r2SCAN gives an In atom (neighbours O at 2.04, 2.05, 2.09, 2.10 and 2.45 Å; nearest metal Ga at 2.92 Å; 2.27 Å from the defect) at an O vacancy (charge +2; the missing O was bonded to 2 In and 1 Ga; nearest metals Ga at 1.7 Å, In at 2.1 Å, In at 2.3 Å, In at 3.2 Å and Ga at 3.3 Å) in amorphous In-Ga-Zn-O (In:Ga:Zn = 3:1:1) (remark: such values missed their lab check, which had only other elements; a learned potential made the glass) a quadrupole coupling C_Q of ¹¹⁵In of 192 MHz and a field-gradient asymmetry η of 0.44.

LAK on r2SCAN geometries predicts that an In atom (bonded to 5 O; to 6 O without the defect; 2.07 Å from the defect) at an O vacancy (charge 0; the missing O was bonded to 3 In; nearest metals In at 1.7 Å, In at 1.8 Å, In at 2.1 Å, In at 3.5 Å and In at 3.8 Å) in amorphous oxide of In and Zn in the atomic ratio 5:1 (remark: such values missed their lab check, which had only other elements; a learned potential made the glass; it may ionize in a larger cell) has a quadrupole coupling C_Q of ¹¹⁵In of 200 MHz.

r2SCAN with semicore states predicts that an In atom (bonded to 5 O at 2.11 to 2.18 Å) in amorphous In-Ga oxide (In:Ga = 1:1) (defect-free, quenched sample 5) (remark: such values missed their lab check, which had only other elements; a learned potential made the glass) has a quadrupole coupling C_Q of ¹¹⁵In of 224 MHz.

LAK on r2SCAN geometries predicts that an In atom (bonded to 5 O; 3.74 Å from the defect) at an O vacancy (charge +2; the missing O was bonded to 4 In; nearest metals In at 2.2 Å, In at 2.3 Å, In at 2.3 Å, In at 2.5 Å and In at 3.6 Å) in amorphous In-Ga oxide (In:Ga = 2:1) (remark: such values missed their lab check, which had only other elements; a learned potential made the glass) has a quadrupole coupling C_Q of ¹¹⁵In of 124 MHz.

LAK on r2SCAN geometries predicts that an In atom (bonded to 6 O; 3.95 Å from the defect) at interstitial H (charge -1; as a hydroxyl; nearest metals Zn at 2.6 Å, Zn at 2.6 Å, In at 2.6 Å, In at 2.8 Å and In at 2.8 Å) in amorphous In-Ga-Zn-O (In:Ga:Zn = 2:1:3) (remark: such values missed their lab check, which had only other elements; a learned potential made the glass; it may ionize in a larger cell; metals trap two of the electrons, and in HSE06 such forms are almost never as stable as charge +1; includes a lasting rearrangement of the glass) has a quadrupole coupling C_Q of ¹¹⁵In of 193 MHz.

LAK on r2SCAN geometries gives an In atom (bonded to 6 O; 2.77 Å from the defect) at interstitial H (charge -1; as a hydroxyl; nearest metals Ga at 2.3 Å, In at 2.6 Å, In at 2.8 Å, Ga at 3.0 Å and In at 3.3 Å) in amorphous In-Ga oxide (In:Ga = 3:1) (remark: such values missed their lab check, which had only other elements; a learned potential made the glass; the structure isn't a minimum in HSE06; it may ionize in a larger cell; metals trap two of the electrons, and in HSE06 such forms are almost never as stable as charge +1; includes a lasting rearrangement of the glass) a quadrupole coupling C_Q of ¹¹⁵In of -185 MHz.

LAK on r2SCAN geometries predicts that an In atom (bonded to 7 O; 3.49 Å from the defect) at an O vacancy with one H 2.2 Å away (charge -1; as H on metal; the missing O was bonded to 1 In and 2 Ga; the metals nearest to the vacant site are Ga at 1.0 Å, Ga at 1.8 Å, In at 2.7 Å, In at 3.0 Å and Zn at 3.4 Å) in amorphous In-Ga-Zn oxide (In:Ga:Zn = 2:1:1) (remark: such values missed their lab check, which had only other elements; a learned potential made the glass; metals trap two of the electrons, and in HSE06 such forms are almost never as stable as charge +1; the sign means little, as η is near 1) has a quadrupole coupling C_Q of ¹¹⁵In of -219 MHz.

LAK on r2SCAN geometries gives an In atom (bonded to 7 O; 2.40 Å from the defect) at interstitial H (charge +1; as a hydroxyl; nearest metals In at 2.4 Å, In at 2.4 Å, In at 2.5 Å, In at 2.7 Å and In at 3.5 Å) in amorphous In2O3 (remark: such values missed their lab check, which had only other elements; a learned potential made the glass; the structure isn't a minimum in HSE06) a quadrupole coupling C_Q of ¹¹⁵In of -129 MHz.

LAK on r2SCAN geometries predicts that an In atom (bonded to 5 O; 3.78 Å from the defect) at an O vacancy holding two H (charge +2; as one H on metal and a hydroxyl; the missing O was bonded to 1 In and 2 Ga; nearest metals Ga at 1.9 Å, In at 1.9 Å, Ga at 3.1 Å, Ga at 3.2 Å and Ga at 3.6 Å) in amorphous In-Ga-Zn-O (In:Ga:Zn = 2:3:1) (remark: such values missed their lab check, which had only other elements; a learned potential made the glass; includes a lasting rearrangement of the glass) has a quadrupole coupling C_Q of ¹¹⁵In of 203 MHz.

r2SCAN predicts that an In atom (with a share of the trapped electrons; neighbours O at 2.05, 2.09, 2.41 and 2.50 Å; nearest metal In at 2.86 Å; 4.44 Å from the defect) at interstitial H (charge -1; as a hydroxyl; nearest metals Zn at 2.4 Å, In at 2.6 Å, In at 2.7 Å, In at 3.0 Å and In at 3.3 Å) in amorphous In-Ga-Zn oxide (In:Ga:Zn = 4:1:1) (remark: such values missed their lab check, which had only other elements; a learned potential made the glass; metals trap two of the electrons, and in HSE06 such forms are almost never as stable as charge +1; includes a lasting rearrangement of the glass; the sign means little, as η is near 1) has a quadrupole coupling C_Q of ¹¹⁵In of 385 MHz and a field-gradient asymmetry η of 0.99.

HSE06 on r2SCAN geometries gives an In atom (bonded to 6 O; to 5 O without the defect; 3.72 Å from the defect) at an O vacancy (charge +2; the missing O was bonded to 3 In and 1 Ga; nearest metals In at 2.4 Å, In at 2.5 Å, Ga at 2.6 Å, In at 2.8 Å and Zn at 3.4 Å) in amorphous In-Ga-Zn-O (In:Ga:Zn = 5:1:6) (remark: such values missed their lab check, which had only other elements; a learned potential made the glass) a quadrupole coupling C_Q of ¹¹⁵In of 271 MHz.

HSE06 on r2SCAN geometries predicts that an In atom (neighbours O at 2.05, 2.11, 2.15 and 2.18 Å; H at 1.77 Å; nearest metal Zn at 3.18 Å; 1.77 Å from the defect) at interstitial H (charge -1; as H on metal; nearest metals In at 1.8 Å, In at 2.0 Å, Zn at 2.5 Å, Zn at 2.7 Å and In at 2.9 Å) in amorphous In-Ga-Zn-O (In:Ga:Zn = 5:1:3) (remark: such values missed their lab check, which had only other elements; a learned potential made the glass; usually not the lowest form at this charge; the sign means little, as η is near 1) has a quadrupole coupling C_Q of ¹¹⁵In of -365 MHz and a field-gradient asymmetry η of 0.91.